With HSE06, we obtain for the complex formed by F at the O position and Hf at the La position (F_O–Hf_La) in A-lanthanum oxide (charge -1, spin 1/2, on the O site with 6 La at a mean 2.73 Å, about C1 symmetry, nucleus: La with 7 O at 2.32 to 2.73 Å, 3.85 Å from the atom with the most spin) (remark: the cell is far too small for this state; the isotropic part lacks core polarization) a smallest-magnitude principal value of the ¹³⁹La hyperfine tensor of 24.1 MHz, a ¹³⁹La A-tensor principal component (intermediate in magnitude) of 25.1 MHz and a largest-magnitude principal value of the ¹³⁹La hyperfine tensor of 25.5 MHz.

With HSE06-D3(BJ)//r2SCAN+rVV10, we obtain for the etch step (*Si)2(*SiH)SiF + HF(g) + H2O(g) → (*Si)(*SiH)SiF2 + *SiH + H2O(g) (HF breaking the Si-Si back bond, with H2O as the proton's relay; doped with P; P in place of a subsurface Si, two bonds from the site) on Si(100)-2×1 with the dangling bond of every dimer atom saturated by one H (simulation cell of 1.18 nm²) (remark: r2SCAN+rVV10 missed its lab check on barriers; a state is metallic, and so sensitive to the k-mesh; for very heavy doping, and the dopant's effect is uncertain by about 0.1 eV; its electronic state is in doubt) an activation energy from the adsorbed state of 1.45 eV and a TS energy relative to isolated reactants of 0.62 eV.

With optB88-vdW on rev-vdW-DF2 geometries, we obtain for an ordered monolayer of the thiol C18H38S (R-SH → RS* + ½ H2, R = octadecyl) on (110) face of bare tungsten (4.72 × 10¹⁴ molecules/cm², 1 per cell) (remark: this kind of calculation missed its lab check; such changes were mostly too negative; noisy by about 0.05 eV) a WF shift vs. uncoated substrate of -2.12 eV.

Calculations on a Ge atom (bonded to 2 Si at 2.36 to 2.37 Å and 2 Ge at 2.39 to 2.42 Å; 2.7 Å from the defect's centre; 7.8 Å into the Si0.5Ge0.5 from the interface) at interstitial H (charge -1; 7.9 Å into the Si0.5Ge0.5 from the interface) in a stack of SiO2/Si0.5Ge0.5(001) strained to Si with HSE06 (remark: one small model of the interface; the alloy is an ordered stand-in) yield a ground-state intrinsic atomic orbital (IAO) charge on the germanium atom of -0.07 e.

With r²SCAN, we obtain for N substituting for O near the a-Al2O3/a-InGa3Zn2O8 interface (1.1 Å into the amorphous InGa3Zn2O8 from interface 1, at a site bonded to 2 Ga + 1 In, Fermi level at the VBM of amorphous InGa3Zn2O8, against N2 molecules and O2 molecules) (remark: one site in one model; not checked against measurements) a ΔH_f (q = 0) of 4.49 eV and a ΔH_f (q = -1) of 5.21 eV.

With r2SCAN on HSE06 geometries, we obtain for C on N's site next to Mg on Si's site in beta-Si3N4 (P63/m) (charge 0, spin 1/2, on the N site with 3 Si at a mean 1.73 Å, about C1 symmetry, nucleus: Si with 3 N at 1.71 to 1.73 Å and 1 C at 1.91 Å, 1.91 Å from the atom with the most spin, the lower in isotropic coupling's size of 2 such) a Voronoi spin population of the atom of 0.003 electrons.

With r2SCAN+rVV10, we obtain for the ligand transfer F* + HCl → Cl* + HF, which hands Cl to a top In atom (originally bonded to 3 O and 3 F) on fluorinated (111)-oriented slab of bixbyite In2O3 with 3.4 × 10¹⁴ fluorine atoms per cm² (surface area of 1.78 nm² per cell) (remark: not checked against measurements; the reagent may bind far more strongly at the surface's O) an adsorption energy E_ads prior to reaction, with negative values for exothermic adsorption of -0.22 eV.

With optB88-vdW//rev-vdW-DF2, we obtain for Al(CH2CHCH2)(N(CH3)2)2 on the Al-terminated Ni2Al3(10-11) surface (remark: the same calculation in rev-vdW-DF2 missed its lab check on binding energies) a harmonic Gibbs free energy of adsorption at 10 Pa and 200 °C of -1.72 eV, a harmonic Gibbs free energy of adsorption at 10 Pa and 300 °C of -1.35 eV and a harmonic Gibbs free energy of adsorption at 10 Pa and 400 °C of -0.99 eV.

With HSE06, we obtain for O vacancy in the vicinity of the a-Al2O3/a-ZrO2 interface (3.2 Å inside amorphous ZrO2 from interface 1, site with 3 bonds to Zr, E_F set at E_V of amorphous ZrO2, exchange with O2 molecules) (remark: one site in one model; a lower structure may be missing; not checked against measurements) a ΔH_f (q = +2) of -3.08 eV.

With HSE06-D3(BJ)//r2SCAN+rVV10, we obtain for the reaction Si(SiH3)4(g) + H* → Si(SiH3)3* + SiH4(g) (exchange with a surface group; the two bonds swap partners) at a surface Ge atom next to Ge on H-terminated Si(001)-(2×1) (A = 2.36 nm² per surface cell) (remark: not checked against measurements) an overall reaction energy, from separated reactants to separated products of -0.94 eV.

With HSE06, we obtain for the complex formed by Ge at the Si position and a C vacancy defect (Ge_Si–Vac_C) in 4H-silicon carbide (at the hexagonal Si site and the quasi-cubic C site, total magnetic moment 0 μB (charge 0) and 1 μB (charge -1), metastable state of charge -1) (remark: such energies were too low in their lab check) a vertical photoionization energy for electron emission from charge state -1 of 1.01 eV and a vertical emission energy for radiative hole capture at charge state -1 of 2.13 eV.

Calculations on an O vacancy with 2 N in place of 2 O beside it near the interface of amorphous Al2O3 on ZnO(11-20) (distance from interface 1 into the amorphous Al2O3: 0.5 Å) with TASK (remark: one site in one model; shallow levels aren't counted) yield a stable defect charge at E_F − E_V = 0, with E_V that of ZnO of 1 e and a q (E_F at ZnO CBM) of 0.00 e.

With r2SCAN ΔSCF on HSE06 geometries, we obtain for an O atom (bonded to 1 Si at 1.58 Å and 1 In at 2.05 Å with an angle of 130°; 2.7 Å from the defect's centre; 1.7 Å into the amorphous SiO2 from the interface) at an O vacancy with added 2 F (charge 0; at the interface) in a stack of model 2 of an amorphous SiO2 film on amorphous InGaZnO4 (remark: atoms' shifts narrowly missed their lab check; one small model of the interface) an O 1s binding energy shift with respect to the same atom without the defect of -0.18 eV.

Calculations on the ligand redistribution WH(O)2Cl(g) + BH3(g) → WH2(O)2(g) + BH2Cl(g) with collision-limit rate theory on r2SCAN-D4//ωB97X-D3(BJ) (remark: not checked against measurements; no saddle was found, and the real rate may be far lower; the pair may be trapped as a complex) yield an upper bound on log10(k_∞/cm³ molecule⁻¹ s⁻¹) at 100 °C of -17.1, an upper bound on log10(k_∞/cm³ molecule⁻¹ s⁻¹) at 200 °C of -15.3, an upper bound on log10(k_∞/cm³ molecule⁻¹ s⁻¹) at 300 °C of -14.2 and an upper bound on log10(k_∞/cm³ molecule⁻¹ s⁻¹) at 400 °C of -13.4.

Calculations on an O atom (neighbours Ga at 1.85 Å (which has 5 O), Ga at 1.89 Å (4 O), Ga at 1.90 Å (5 O); 2.39 Å from the defect) at an O vacancy (charge +2; the missing O was bonded to 4 Ga; nearest metals Ga at 2.0 Å, Ga at 2.1 Å, Ga at 2.5 Å, Ga at 2.7 Å and Ga at 3.1 Å) in non-crystalline Ga2O3 (broadening of 1 eV, energy axis shifted so the ZnO peak matches experiment) with r2SCAN with a full core hole (remark: such values missed their lab check; a learned potential made the glass) yield an O K-edge onset energy (σ = 0.25 Mb) of 533.21 eV, a centroid energy of the O K-edge absorption spectrum between 528 and 548 eV of 538.96 eV, an O K-edge XAS peak position (1st of 3 peaks) of 534.8 eV, an O K-edge XAS peak position (peak 2 of 3) of 538.0 eV and an energy of the 3rd of 3 peaks in the O K-edge XAS spectrum of 546.1 eV.

Calculations on the elementary step SiH4* + F* ⟶ SiH3* + HF* on F-precovered Rh(111) at 11.9 F per nm² (in-plane cell area 1.01 nm²) with harmonic transition-state theory on r2SCAN+rVV10//rev-vdW-DF2 (remark: the same calculation in rev-vdW-DF2 missed its lab check on clean surfaces' barriers; an adsorbed state may be short-lived; a lower path, on which other bonds change too, may exist; the slab's lower magnetic state isn't used) yield a log10 of the reverse rate constant in s⁻¹ at 300 °C, per site at unit coverages of -7.1.